rhombohedral Sc$_2$ZnGeO$_6$ [R3]; r²SCAN shifted to the HSE06 gap; refractive index at long wavelengths: 1.98; electronic permittivity: 3.92; refractive index at 589 nm: 2.01; birefringence at long wavelengths: 0.039; birefringence at 589 nm: 0.041; Abbe number: 41
triclinic Na$_2$SO$_4$·8H$_2$O [P$\bar{1}$]; r²SCAN+rVV10 shifted to the HSE06 gap; refractive index at long wavelengths: 1.47; electronic permittivity: 2.17; refractive index at 589 nm: 1.48; birefringence at long wavelengths: 0.010; birefringence at 589 nm: 0.010; Abbe number: 87
keatite (SiO2) [P43212]; r²SCAN shifted to the HSE06 gap; refractive index at long wavelengths: 1.49; electronic permittivity: 2.22; refractive index at 589 nm: 1.50; birefringence at long wavelengths: 0.001; birefringence at 589 nm: 0.001; Abbe number: 91; vs measured: SiO2 (phase not stated): electronic permittivity = 2.3 (square of refractive index); SiO2 (quartz, P3121): refractive index = 1.544 (at 589 nm, birefringent), size of the birefringence = 0.0093 (single crystal, at 486 nm)
trigonal V$_2$Mg$_4$O$_9$ [P$\bar{3}$c1]; r²SCAN shifted to the HSE06 gap; refractive index at long wavelengths: 2.18; electronic permittivity: 4.74; refractive index at 589 nm: 2.28; birefringence at long wavelengths: 0.073; birefringence at 589 nm: 0.085; Abbe number: 15
monoclinic BaSiO$_3$ [P2$_1$/c]; r²SCAN shifted to the HSE06 gap; refractive index at long wavelengths: 1.70; electronic permittivity: 2.88; refractive index at 589 nm: 1.71; birefringence at long wavelengths: 0.006; birefringence at 589 nm: 0.007; Abbe number: 62; vs measured: BaSiO3 (P212121): refractive index = 1.67
orthorhombic VMnKS$_3$ [Cmcm]; r²SCAN shifted to the HSE06 gap; refractive index at long wavelengths: 2.92; electronic permittivity: 8.53; refractive index at 589 nm: 2.20; birefringence at long wavelengths: 1.379; birefringence at 589 nm: 1.471; onset of direct absorption at 1 per μm: 1.26 eV
monoclinic C$_3$H$_3$N$_5$O$_4$ [P2$_1$/c]; r²SCAN+rVV10 shifted to the HSE06 gap; refractive index at long wavelengths: 1.75; electronic permittivity: 3.05; refractive index at 589 nm: 1.79; birefringence at long wavelengths: 0.255; birefringence at 589 nm: 0.285; Abbe number: 24
rhombohedral NaFr$_4$Cl$_5$ [R$\bar{3}$m]; r²SCAN+rVV10 shifted to the HSE06 gap; refractive index at long wavelengths: 1.63; electronic permittivity: 2.67; refractive index at 589 nm: 1.65; birefringence at long wavelengths: 0.006; birefringence at 589 nm: 0.007; Abbe number: 46
rhombohedral GaYNa$_2$Cl$_6$ [R3]; r²SCAN+rVV10 shifted to the HSE06 gap; refractive index at long wavelengths: 1.77; electronic permittivity: 3.13; refractive index at 589 nm: 1.81; birefringence at long wavelengths: 0.011; birefringence at 589 nm: 0.010; Abbe number: 26
triclinic C$_{11}$H$_{11}$N$_9$O$_3$ [P$\bar{1}$]; r²SCAN+rVV10 shifted to the HSE06 gap; refractive index at long wavelengths: 1.83; electronic permittivity: 3.36; refractive index at 589 nm: 1.90; birefringence at long wavelengths: 0.534; birefringence at 589 nm: 0.632; Abbe number: 15
triclinic C$_{24}$H$_{38}$Br$_2$NiO$_2$P$_2$ [P$\bar{1}$]; r²SCAN+rVV10 shifted to the HSE06 gap; refractive index at long wavelengths: 1.73; electronic permittivity: 2.98; refractive index at 589 nm: 1.76; birefringence at long wavelengths: 0.131; birefringence at 589 nm: 0.147; Abbe number: 31
triclinic C$_{32}$H$_{36}$Al$_2$Cl$_2$CrN$_2$S$_2$ [P$\bar{1}$]; r²SCAN+rVV10 shifted to the HSE06 gap; refractive index at long wavelengths: 1.75; electronic permittivity: 3.07; refractive index at 589 nm: 1.79; birefringence at long wavelengths: 0.215; birefringence at 589 nm: 0.240; Abbe number: 28